Task: estimate the HSE06+D3(BJ)//r2SCAN+rVV10 result for a 4-atom Cu cluster on Si(100)-(2×1), with one NH2 and one H on each dimer, and every NH2 on the same side of the row (lowest form found, unreacted with the surface) (remark: the same calculation in r2SCAN+rVV10 missed its lab check; an atom lies within the surface; includes a change of depth between the clusters; rests on an intact structure that is metastable against reacting with the surface).
Answer: fragmentation energy into adsorbed clusters of 2 and 2 atoms 0.78 eV